Sc₂WO₆ [P321] | HSE06 | computed band gap: 4.55 eV
Cd2TeSe [Pna21] | HSE06 | computed band gap: 1.50 eV
(10-10)-oriented La₃InN₂ surface [P6₃/mmc] | r²SCAN | work function: 2.65 eV
BaSrTiO₄ [P4/nmm] | HSE06 | volume: 14.3 Å³ per atom